Simulation summary

Na2TiBr6 (sodium titanium bromide) (space group R-3) | r2SCAN+rVV10 | calculated band gap 1.78 eV
TiW2NiB3 (titanium tungsten nickel boride) (space group C2/m) | r2SCAN+rVV10 | calculated band gap 0.00 eV
LiSrP (lithium strontium phosphide) (space group P4/nmm) | r2SCAN | calculated band gap 1.22 eV
RbZnSb3O6 (space group P3) | GW (G0W0@r2SCAN) | calculated band gap 3.64 eV
ScICl4 (space group C2/c) | HSE06 | calculated band gap 2.87 eV
huntite-type LuAl3(BO3)4 | DD-r2SCANH with spin-orbit coupling | calculated band gap 9.64 eV
Cd7Se6Cl2 (space group Pm) | HSE06 | calculated band gap 1.72 eV
Ba3Pb2Br10 (barium lead bromide) (space group Pnma) | HSE06 | calculated band gap 4.54 eV
RbHSe (space group Pmc2_1) | DD-RSH-CAM with spin-orbit coupling | calculated band gap 4.95 eV
Ru-Cu-Ga compound RuCu2Ga3 (space group Cmmm) | PBE | calculated band gap 0.00 eV
Rb2HgS2 (rubidium mercury sulfide) (space group I4/mmm) | HSE06 | calculated band gap 3.06 eV
SnIBr (space group Pnma) | G0W0 with spin-orbit coupling | calculated band gap 3.40 eV
TbScS3 (space group Pnma) | r2SCAN (remark: 4f levels left out) | calculated band gap 2.13 eV
CuSnCl3 (space group R3c) | HSE06 | calculated band gap 3.54 eV
SrCa2Mg6N6 (strontium calcium magnesium nitride) (space group P-3m1) | HSE06 | calculated band gap 3.04 eV
SbTeCl (space group Pmn2_1) | HSE06 | calculated band gap 0.64 eV
YHfSi (space group P4/nmm) | r2SCAN | calculated band gap 0.00 eV
HoTiTaO6 (holmium titanium tantalum oxide) (space group Pna2_1), start: r²SCAN | GW (G0W0@r2SCAN) (remark: 4f levels left out) | calculated band gap 5.23 eV
CdIBr (space group Pmmn) | r2SCAN+D4 | calculated band gap 2.42 eV
TlCuMnSe2 (thallium copper manganese selenide) (space group I-4m2) | r2SCAN | calculated band gap 1.24 eV
ReOsB4 (rhenium osmium boride) (space group P-6m2) | r2SCAN | calculated band gap 0.00 eV
Hg2SO4 (space group P2/c) | HSE06 | calculated band gap 3.18 eV
ZnGeI2F2 (space group C2) | r2SCAN+rVV10 | calculated band gap 2.97 eV
Ba3In2O5Cl2 (space group I2_13) | HSE06 | calculated band gap 4.26 eV
Ba2SnSi2O8 (space group P4bm) | r2SCAN | calculated band gap 3.59 eV
ScSI (space group Pmmn) | DD-RSH-CAM with spin-orbit coupling | calculated band gap 2.95 eV
AgInI2 (silver indium iodide) (space group I4/mcm) | r2SCAN+rVV10 | calculated band gap 0.85 eV
NaZnF3 (space group R3c) | HSE06 | calculated band gap 6.36 eV
La4MgO6Te (space group P4/mmm) | r2SCAN | calculated band gap 1.75 eV
OsSiS (space group Pmn2_1) | PBEsol | calculated band gap 0.50 eV
PrPO4 (space group I41/a), no spin | r2SCAN+rVV10 (remark: 4f levels left out) | calculated band gap 5.68 eV
Mo-Re compound Mo3Re (space group Pm-3n) | PBE | calculated band gap 0.00 eV; vs experimental value: band gap 0 eV (A15, a metal, no gap)